Computed values

4H-silicon carbide, P on the C site next to a vacant Si site (PC–VSi), 4H polytype, charge -3, C3v symmetry, atom: the defect's P, with 3 Si as neighbours | RPBE at r2SCAN's lattice | single-atom (Einstein) wavenumber (stiffest axis, with all other atoms held): 390 cm-1
gallium nitride, As on the N site next to B on the Ga site (AsN–BGa), charge +4, C1 symmetry, atom: the defect's B, with 2 N and 1 As as neighbours | r²SCAN (remark: further local modes may be missing) | single-atom (Einstein) wavenumber (stiffest axis, with all other atoms held): 970 cm-1 | single-atom (Einstein) wavenumber (middle axis, with all other atoms held): 878 cm-1 | single-atom (Einstein) wavenumber (softest axis, with all other atoms held): 545 cm-1
cubic boron nitride in F-43m, cubic, C on the B site next to Mg on the B site (CB–MgB), charge 0, Cs symmetry, atom: the defect's C, with 4 N as neighbours | HSE06 at r2SCAN's lattice | single-atom (Einstein) wavenumber (stiffest axis, with all other atoms held): 1049 cm-1
theta-Al2O3 in C2/m, interstitial H, charge +1, Cs symmetry, atom: the defect's H, with 1 O as neighbours | r²SCAN | single-atom (Einstein) wavenumber (stiffest axis, with all other atoms held): 3494 cm-1 | single-atom (Einstein) wavenumber (middle axis, with all other atoms held): 1027 cm-1 | single-atom (Einstein) wavenumber (softest axis, with all other atoms held): 558 cm-1